* Ta-Pd-Zn compound TaPdZn2 (P4/mmm), (110) facet, 8.1 Å film: HSE06 work function 4.42 eV
* GaIn2NSb2(11-20) surface (P3m1), 6.2 Å film: r²SCAN average nearest-neighbour interatomic distance 2.401 Å, slab thickness d between the centres of the outermost atoms 5.239 Å, shortest interatomic distance d_min 2.085 Å